Computed values

According to DFT-r2SCAN, neutral antisite Sc on the Pd sublattice (Sc_{Pd}) in ScPdP in No. 157 (27-atom cell) has a density of electronic states g(E) within roughly 0.4 eV on either side of the Fermi level of 0.380 states/eV per atom. At the DFT-HSE06 level, a substitutional Sn impurity at the Ga site (Sn_{Ga}) (11-fold site) in Mg₇Ga₄ in No. 187 (1 in 12) shows a density of electronic states g(E) within roughly 0.4 eV on either side of the Fermi level of 0.263 states/eV per atom. According to LDA (VWN), 1T-TiS2 in P-3m1 has a density of electronic states g(E) within roughly 0.4 eV on either side of the Fermi level of 0.272 states/eV per atom. According to HISS, a substitutional W impurity at the Ta site (W_{Ta}) (15-fold site) in Ta₄Cr₃ in No. 65 (1 in 16) has a density of electronic states g(E) within roughly 0.4 eV on either side of the Fermi level of 0.542 states/eV per atom.